Calculated properties

* the gas-phase reaction cyclo[C(CH3)CH2CH2CH2CH] → MeCpH + H2, MeCpH: 1-methylcyclopentadiene: optB88-vdW//PBE0-D3(BJ) (remark: not checked against measurements) ΔH_rxn at 298 K 86.4 kJ mol⁻¹
* the gas-phase reaction AlMe3 + H2O → AlMe2(OH) + CH4: ωB97M(2)//PBE0-D3(BJ) (remark: not checked against measurements) heat of reaction at 298 K (ΔH, negative if exothermic) -145.6 kJ mol⁻¹